Simulation summary

Compound	Space group	Case	Method	Remark	Result
InBY4Sb6	Cm	-	r2SCAN	-	DOS within ~0.4 eV of E_F 0.185 states/eV per atom
cubic HgKRbTe	F-43m, #216	-	PBEsol	-	low-frequency dielectric constant 14.5
InGaAl2O6	R-3	+1% uniaxial strain along [0001], other dimensions held	HSE06+BSE	-	refractive index at 589 nm including excitonic effects 1.958
rhombohedral Sc3BiS2Te4	R3m, #160	-	r2SCAN+D3(BJ)-ATM	-	V/N 28.4 A^3/atom
orthorhombic W2NbHfC4	Pmm2, #25	-	r2SCAN	-	density ρ 12.94 g/cm3; mean NN distance 2.198 Å; unit cell dimension a 3.142 Å; lattice constant b 4.457 Å; c-axis length 6.297 Å; ⟨d_NN⟩ (W site, 6-fold coordination) 2.204 Å
hexagonal NbTa5N6	P-6, #174	-	r2SCAN	-	ρ_ab (phonon-limited, 300 K) 14.47 μΩ·cm; c-axis resistivity due to electron-phonon scattering at 300 K 13.04 μΩ·cm; EPC constant λ 0.119; electronic mean free path at T = 300 K 30.67 nm
Cs2Cd2SPo2	C2/m	+1% uniaxial strain along [001]	HSE06	-	lowest q = 0 optical phonon frequency ν_opt (minus sign if imaginary) 31.20 1/cm
CaMg5Se6	C2/m	+1% biaxial strain in the (100) plane, other dimensions held	PBEsol	-	lowest q = 0 optical phonon frequency ν_opt (minus sign if imaginary) 87.94 1/cm; mean clamped-ion dielectric constant 6.606; mean long-wavelength refractive index 2.570
AcHgO6I	P312	+3% biaxial strain in the (0001) plane, other dimensions held	r2SCAN+D3(BJ)	-	strain energy 25.51 meV atom⁻¹; mean in-plane stress σ_∥ (positive = tensile) 8.180 GPa
cubic Pb3HgSe4	P-43m, #215	-	HSE06	doubtful: the cell and its end members may not have kept one structure	ΔE_mix vs. F-43m HgSe and F-43m PbSe 31.95 meV atom⁻¹
orthorhombic AlRu4Ti3	Pmmm, #47	-	MACE-MPA-0 (machine-learned potential)	-	formation energy per atom -0.79 eV per atom
tetragonal ordered Mg0.5Zn0.5Se	P-4m2, #115	under 1 GPa pressure	PBEsol	-	V/N 23.8 A^3/atom
tetragonal GaCa2SbO6	I4/m, #87	-	r2SCAN	-	formation energy per atom -2.45 eV per atom
orthorhombic Al10ReMn	Imm2, #44	-	r2SCAN+rVV10	-	V/N 14.3 A^3/atom
orthorhombic AuMgCsSe2	Cmme, #67	-	PBEsol	-	mean clamped-ion dielectric constant 5.439; mean long-wavelength refractive index 2.332
SC16 GaAs	Pa-3	+3% uniaxial strain along [001], other dimensions held	Tersoff (force field)	-	lowest q = 0 optical phonon frequency ν_opt (minus sign if imaginary) 73.51 1/cm